With one-shot HSE06 on r2SCAN+rVV10 orbitals and geometries, we obtain for an unsupported (100) nanosheet comprising 6 cationic layers of orthorhombic Pca21-ZrO2 (polar axis along c, 1 O replaced by NH on each surface per 26 Å² cell) (remark: this method missed its lab check; sensitive to the arrangement of H; the k-mesh can miss a band edge) an ionization energy from the bulk VBM averaged over both surfaces of 7.51 eV. Calculations on a free-standing (110) film of 8 cation layers cut from monoclinic (P21/c) HfO2 (with 1 × (O replaced by 2 Cl) on each face per 38 Å² cell) with r2SCAN+rVV10 (remark: the same calculation in HSE06 missed its lab check; the k-mesh can miss a band edge) yield an ionization energy from the bulk VBM averaged over both surfaces of 8.86 eV.